{"formula": "CH3 on the (0001) surface of ruthenium precovered with 13.8 oxygen atoms per nm²", "case": "1.02 nm² of surface per periodic cell", "xc": "rev-vdW-DF2", "nearest-neighbour C_ads–Ru_surf distance [Å]": 2.20, "maximum C–H bond distance in the adsorbate [Å]": 1.10}